Calculated properties

We ran r2SCAN+rVV10 shifted to the HSE06 gap on Cs4BeBi2 in R-3m and found that its ordinary refractive index at 589 nm is 2.86 and its nc(589 nm) is 3.81.

When Hf2ZrCo3 in Cmmm is calculated with r²SCAN, the Hf spin moment magnitude (with SOC) is 0.19 Bohr magnetons, the Zr spin moment magnitude (with SOC) is 0.21 Bohr magnetons, the Co spin moment magnitude (with SOC) is 1.47 Bohr magnetons and the total spin moment (SOC included) is 2.93 μB per formula unit.

We ran r²SCAN on MnRu4Ga3 in I4/mmm and found that its Mn 3d PDOS at EF (states/eV/Mn atom) is 0.31, its Ru 4d PDOS at EF (states/eV/Ru atom) is 1.17, its Ga 4s PDOS at EF (states/eV/Ga atom) is 0.016 and its Ga 4p PDOS at EF (states/eV/Ga atom) is 0.11.

When Na2Ga3Sb3 in Pnma is calculated with r2SCAN+rVV10, the DOS-weighted average of E − E_VBM over occupied Sb 5p states is -2.50 eV.

When Li2GdYF8 in I-4 is calculated with HSE06, the computed energy band gap is 10.1 eV.

We ran r²SCAN on Zr3CoCu2 in Cmmm and found that its volume scaling exponent of the magnetic moment is 1.67 and its bulk modulus −V(∂P/∂V) is 125 GPa.

When MgZrFe4 in F-43m is calculated with r²SCAN, the average volume per atom is 14 Å³ per atom.

We ran r2SCAN+rVV10 on Tl2Pb3USe6 in C2/m and found that its number of 6s electrons per thallium atom in filled states is 1.9, its DOS-weighted average of E − E_VBM over occupied Tl 6s states is -4.33 eV, its number of 6p electrons per thallium atom in filled states is 1.0, its number of 6s electrons per lead atom in filled states is 1.9, its DOS-weighted average of E − E_VBM over occupied Pb 6s states is -7.40 eV and its number of 6p electrons per lead atom in filled states is 1.6.

When Pr3Ni4Ge4 in Immm is calculated with r²SCAN, the formation enthalpy is -0.7 eV per atom.

When Rb2SrP4O12 in I-4 is calculated with r²SCAN, the electron eff. mass (ab plane) is 0.52 m₀ and the c-axis electron effective mass is 0.55 m₀.

When ScPd3Ga2 in P-3m1 is calculated with r²SCAN, the number of 3d electrons per scandium atom in filled states is 1.7, the centre of gravity of the occupied Sc 3d states with respect to the Fermi energy is -2.82 eV, the number of 4d electrons per palladium atom in filled states is 9.3, the centre of gravity of the occupied Pd 4d states with respect to the Fermi energy is -3.66 eV, the number of 4s electrons per gallium atom in filled states is 1.1 and the centre of gravity of the occupied Ga 4s states with respect to the Fermi energy is -7.23 eV.

We ran r²SCAN on Ca3Ga2Sn4 in C2/m and found that its average volume per atom is 27 Å³ per atom.

We ran r²SCAN on Ca4Zn3Ge in R-3m and found that its formation enthalpy is -0.4 eV per atom.

When Na2HgPdF8 in P2/m is calculated with r2SCAN shifted to the HSE06 gap, the refractive index n (λ → ∞) is 1.61, the ε_inf is 2.60, the n at 589 nm is 1.64, the long-wavelength birefringence is 0.079, the 589 nm birefringence is 0.085 and the Abbe number Vd is 31.

We ran r²SCAN on BaMg2Hf2O7 in I4/mmm and found that its B/G is 1.59, its longitudinal wave velocity is 6.47 km s⁻¹, its shear sound velocity is 3.78 km s⁻¹, its mean sound speed is 4.20 km s⁻¹, its TD is 536 K and its lower limit of lattice thermal conductivity is 1.4 W/(m K).

When Al2AsSe4 in P4/nnc is calculated with r2SCAN+rVV10, the Bader partial charge averaged over Al sites is 2.22 e, the Bader partial charge averaged over As sites is 0.50 e and the Bader partial charge averaged over Se sites is -1.24 e.